zinc-blende GaAs in F-43m, S on As's site next to a vacancy of Ga, charge 0, spin 1, about Cs symmetry, nucleus: As with 4 Ga at 2.45 to 2.48 Å, 4.11 Å from the atom with the most spin, mean of 2 alike by HSE (remark: the ground state is unsure; the isotropic part lacks core polarization; in a test radical the isotropic part was over 25% off the all-electron value) → principal ⁷⁵As hyperfine value (smallest in size) 5.63 MHz, principal ⁷⁵As hyperfine value (middle in size) 6.20 MHz, principal ⁷⁵As hyperfine value (largest in size) 30.2 MHz
wurtzite GaN in P63mc, As on N's site next to F on N's site, charge +1, spin 1/2, about C1 symmetry, nucleus: As with 4 Ga at 2.27 to 2.31 Å, part of the defect, 2.28 Å from the atom with the most spin by HSE (remark: this charge is never the stable one; the isotropic part lacks core polarization; in a test radical the isotropic part was over 25% off the all-electron value) → principal ⁷⁵As hyperfine value (smallest in size) 19.2 MHz, principal ⁷⁵As hyperfine value (middle in size) 20.5 MHz, principal ⁷⁵As hyperfine value (largest in size) 50.4 MHz